Simulation summary

* RhScLiSb [F-43m]: PET-MAD-S 1.6 (machine-learned potential) shear modulus (Hill average) 44.27 GPa, Young's modulus (Hill average) 116.3 GPa, elastic constant C11 134.3 GPa, elastic constant C12 88.72 GPa, elastic constant C44 68.89 GPa, Poisson's ratio (Hill average) 0.314
* Mg6HfO8 [Fm-3m]: DFT-PBEsol shear modulus (Hill average) 93.56 GPa, Young's modulus (Hill average) 226.7 GPa, elastic constant C11 221.7 GPa, elastic constant C12 85.53 GPa, elastic constant C44 115.8 GPa
* TaScO4 [C2/m]: DFT-PBEsol shear modulus (Hill average) 55.16 GPa, Young's modulus (Hill average) 149.7 GPa, Poisson's ratio (Hill average) 0.356, longitudinal speed of sound in a polycrystal 6.467 km/s, transverse speed of sound in a polycrystal 3.054 km/s
* TiMo2AlC2 [P63/mmc]: PET-OMAD-S (machine-learned potential) shear modulus (Hill average) 127.4 GPa, Young's modulus (Hill average) 317.5 GPa, elastic constant C11 362.2 GPa, elastic constant C12 126.1 GPa, elastic constant C13 139.5 GPa, elastic constant C33 343.5 GPa
* Al6AgCuTa4 [C2/m]: MACE-MPA-0 (machine-learned potential) shear modulus (Hill average) 70.29 GPa, Young's modulus (Hill average) 185.1 GPa, Poisson's ratio (Hill average) 0.317, longitudinal speed of sound in a polycrystal 5.326 km/s, transverse speed of sound in a polycrystal 2.757 km/s, elastic Debye temperature 366.0 K
* NiSnO3 [R3c]: PET-OMat-S (machine-learned potential) (remark: not the ground state) shear modulus (Hill average) 83.17 GPa, Young's modulus (Hill average) 214.0 GPa, elastic constant C11 288.4 GPa, elastic constant C12 123.3 GPa, elastic constant C13 111.4 GPa, elastic constant C33 241.9 GPa
* Bi2Sc3 [R-3m]: PET-OMat-S (machine-learned potential) shear modulus (Hill average) 23.35 GPa, Young's modulus (Hill average) 60.53 GPa, elastic constant C11 72.04 GPa, elastic constant C12 33.75 GPa, elastic constant C13 35.97 GPa, elastic constant C33 94.93 GPa
* Zn2Ca2SrP4 [C2/m]: DFT-PBEsol shear modulus (Hill average) 40.45 GPa, Young's modulus (Hill average) 99.99 GPa, highest zone-centre vibration of the computed cell 441.0 cm⁻¹, energy of mixing from Sr3Zn2P4 and Ca3Zn2P4 in the C2/m structure 22.74 meV/atom, Poisson's ratio (Hill average) 0.236, longitudinal speed of sound in a polycrystal 5.556 km/s
* AuLi5O2Te [P4/mmm]: DFT-PBEsol shear modulus (Hill average) 18.06 GPa, Young's modulus (Hill average) 48.08 GPa, elastic constant C11 80.86 GPa, elastic constant C12 17.92 GPa, elastic constant C13 37.27 GPa
* GaKPo2 [I4/mcm]: PET-MAD-S 1.6 (machine-learned potential) shear modulus (Hill average) 13.39 GPa, Young's modulus (Hill average) 33.23 GPa, elastic constant C11 34.81 GPa, elastic constant C12 14.00 GPa, elastic constant C13 9.93 GPa, elastic constant C33 58.43 GPa
* Mn3Ni [Pm-3m]: MEAM (force field) shear modulus (Hill average) 47.58 GPa, Young's modulus (Hill average) 128.9 GPa, elastic constant C11 188.9 GPa, elastic constant C12 126.6 GPa, elastic constant C44 63.19 GPa, Poisson's ratio (Hill average) 0.354
* Cs2NaInBr4 [P2/m]: SevenNet-l3i5 (machine-learned potential) shear modulus (Hill average) 6.01 GPa, Young's modulus (Hill average) 15.60 GPa, Poisson's ratio (Hill average) 0.297, longitudinal speed of sound in a polycrystal 2.397 km/s, transverse speed of sound in a polycrystal 1.289 km/s, elastic Debye temperature 123.8 K
* Lu2BrClI4 [Pm]: HSE06+D3(BJ) shear modulus (Hill average) 9.22 GPa, Young's modulus (Hill average) 23.56 GPa, highest zone-centre vibration of the computed cell 223.7 cm⁻¹, energy of mixing from LuBrI2 and LuClI2 in the P21/m structure 3.982 meV/atom, Poisson's ratio (Hill average) 0.278
* PtSnS2Se2 [Cm]: rev-vdW-DF2 shear modulus (Hill average) 21.88 GPa, Young's modulus (Hill average) 54.96 GPa, Poisson's ratio (Hill average) 0.256
* BaFrF3 [R3c]: DFT-PBEsol shear modulus (Hill average) 9.61 GPa, Young's modulus (Hill average) 26.26 GPa, elastic constant C11 55.96 GPa, elastic constant C12 33.95 GPa, elastic constant C13 25.59 GPa, elastic constant C33 32.43 GPa
* M'-type TaLuO4: DFT-PBEsol shear modulus (Hill average) 70.93 GPa, Young's modulus (Hill average) 183.5 GPa, energy relative to the C2/c structure -4.52 meV/atom, Poisson's ratio (Hill average) 0.293, longitudinal speed of sound in a polycrystal 4.962 km/s